DFT results

optB86b-vdW run on orthorhombic AgInSe2(010) surface, 8.5 Å film (remark: doubtful: it includes the strain energy of another functional's geometry) finished: surface energy γ = 0.40 J m⁻²
MS-B86bl run on tetragonal Pt3Al (No. 127) finished: electronic density of states near the Fermi level (within about 0.4 eV) = 0.527 states/eV per atom
hybrid DFT (HSE06) run on WMoIr3Co3 (P-6m2), neutral Ir vacancy, 24-atom cell (remark: doubtful) finished: net μ_spin per cell = 13.84 μB
hybrid DFT (HSE06) run on CoPd3 (No. 123) finished: theoretical energy gap = 0.00 eV
DFT (r2SCAN) run on SrHg3(0001) surface (No. 194), 7.6 Å film (remark: doubtful) finished: electronic density of states near the Fermi level (within about 0.2 eV) = 0.704 states/eV per atom
DFT (PBEsol) run on rhombohedral DyOF(0001) surface, 12.6 Å film finished: electronic density of states near the Fermi level (within about 0.2 eV) = 2.530 states/eV per atom, spin polarisation of the electronic states near the Fermi level = -100 %, largest single-site spin moment (m_max) = 4.839 μB
DFT (r2SCAN) run on Y2ScGa6 (No. 162), neutral Ga-on-Sc antisite (Ga(Sc)), 54-atom cell finished: electronic density of states near the Fermi level (within about 0.4 eV) = 0.405 states/eV per atom
hybrid DFT (HSE06) run on MgLa2Co2(101) surface (No. 127), 8.7 Å film finished: theoretical energy gap = 0.00 eV
DFT (r2SCAN) run on MgAgInSeS2 (No. 8) finished: mean atomic volume = 25.1 Å³/atom
DFT (PBEsol) run on HoPd2Si2(100) surface (No. 139), 4.1 Å film finished: largest single-site spin moment (m_max) = 3.411 μB
DFT (r2SCAN) run on Ti2CoPdGe2 (No. 38), Ir replacing Co (Ir(Co)) (next to 4 Ge, 2 Pd and 6 Ti), 1 in 6 finished: electronic density of states near the Fermi level (within about 0.4 eV) = 0.584 states/eV per atom, spin polarisation of the electronic states near the Fermi level = 2.18 %, net μ_spin per cell = 7.723 μB, largest single-site spin moment (m_max) = 1.460 μB
PBEsol+DMFT run on CrRh3(0001) surface (No. 194), 4.2 Å film finished: largest screened d-shell local moment in the paramagnetic phase = 3.665 μB, maximum short-time (τ = 0) d-shell moment = 3.897 μB
DFT (r2SCAN) run on Nb4CoNi7 (No. 164) finished: electronic density of states near the Fermi level (within about 0.4 eV) = 1.324 states/eV per atom
DFT (LDA) run on Sc3GaO (No. 194), Sn replacing Ga (Sn(Ga)), 1 in 6 finished: electronic density of states near the Fermi level (within about 0.4 eV) = 0.817 states/eV per atom
PET-MAD-S 1.6 (machine-learned potential) run on Ta4CN3(11-20) surface (No. 187), 4.4 Å film finished: surface energy γ = 3.46 J m⁻²
r2SCAN+rVV10 run on Co3AuSn2(10-10) surface (No. 164), 3.7 Å film (remark: doubtful) finished: electronic density of states near the Fermi level (within about 0.2 eV) = 0.649 states/eV per atom
DFT (PBEsol) run on InAl5Sb6 (No. 6), neutral interstitial Al (Al(i)), 24-atom cell finished: maximum host-atom displacement Δr_max = 0.321 angstrom
hybrid DFT (HSE06) run on Au2Ag7 (No. 189) finished: electronic density of states near the Fermi level (within about 0.4 eV) = 0.232 states/eV per atom
hybrid DFT (HSE06) run on mu-Ta6Ni7(10-11) surface, 4.1 Å film finished: theoretical energy gap = 0.00 eV
PBEsol+D3(BJ) run on MgH2OCl2 (No. 62) (remark: doubtful: it includes the strain energy of another functional's geometry) finished: formation energy per atom = -1.65 eV atom⁻¹; vs experiment: formation enthalpy -231.03 kcal/mol (298 K)
r2SCAN+rVV10 run on Cr4AlB6 MAB phase, Ge replacing Al (Ge(Al)), 1 in 4 finished: electronic density of states near the Fermi level (within about 0.4 eV) = 0.458 states/eV per atom
DFT (r2SCAN) run on TaNbW2(110) surface (No. 123), 6.8 Å film finished: surface energy γ = 3.08 J m⁻²
WC run on zinc-blende InSb (F-43m) finished: theoretical energy of the lowest unoccupied state relative to the highest occupied state = 0.000 eV
DFT (PBEsol) run on Pd2InGa (No. 123), Si replacing In (Si(In)), 1 in 8 finished: ΔE_sub = 0.64 eV
rVV10 run on HfVS2Se2 (No. 6), 2D sheet, 1 layer finished: net spin moment = 0.18 Bohr magnetons per atom
EAM (force field) run on WPt5Cu4 (P4/mmm) finished: bulk elastic modulus = 195 GPa
DFT (PBEsol) run on ZrRuCo4 (No. 216) finished: net spin moment = 1.05 Bohr magnetons per atom
r2SCAN0 run on Tl2PdBr4 (P4/mmm) finished: theoretical energy of the lowest unoccupied state relative to the highest occupied state = 2.642 eV
N12-SX run on Ca2Pb4Te2Se3S (No. 47) finished: optical absorption threshold at 10 per micron = 2.041 eV, reflectance (589 nm) = 40.44 %, n at 589 nm = 4.414, extinction coefficient k at 589 nm = 0.575, n at 193 nm = 1.041, extinction coefficient k at 193 nm = 2.069
DFT (LDA) run on Sb4Te3 (R-3m), P substituting for Sb (site 2 of 4), 1 in 32 (remark: doubtful: it includes the strain energy of another functional's geometry) finished: ΔE_sub = 0.86 eV
DFT (r2SCAN) run on B1 CdS, Cr replacing Cd (Cr(Cd)), 1 in 27 (remark: doubtful: the moment doesn't fit the electron count, so bands are partly filled on this k-mesh) finished: theoretical widest gap in the density of states around E_F = 0.757 eV, theoretical energy of the lowest unoccupied state relative to the highest occupied state = 0.000 eV; vs experiment: undoped CdS (hexagonal (greenockite)): band gap 2.42 eV (direct)
MACE-MPA-0 (machine-learned potential) run on Pd4NiCuSn2 (Pmmm), Zn substituting for Ni, 1 in 4 finished: ΔE_sub = -0.04 eV